Simulation summary

| formula | symmetry | functional | G-modulus [GPa] | Young's modulus [GPa] |
|---|---|---|---|---|
| AgPbO2 | No. 166 | r2SCAN | 17 | 48 |